Crystal & Case & Functional & Remark & Voronoi atomic spin population ρ [electrons] \\
\hline
baddeleyite-type HfO$_2$ & tellurium-on-oxygen substitution (TeO), charge +1, spin 1/2, on the O site with 3 Hf at a mean 2.08 Å, about C1 symmetry, nucleus: Te with 2 O at 2.43 to 2.63 Å and 4 Hf at 2.58 to 2.93 Å, part of the defect and with the most spin & PBEsol on HSE06 geometries & this charge is never the stable one & 0.417 \\